{"compound": "CdMgTe2", "space_group": "P-4m2, tetragonal", "method": "MACE-MPA-0 (machine-learned potential)", "volume [Å³/atom]": 35.7}
{"compound": "WHfSi", "space_group": "P-62m, hexagonal", "method": "r2SCAN+rVV10", "density of states within about 0.2 eV of the Fermi level [states/eV per atom]": 0.910}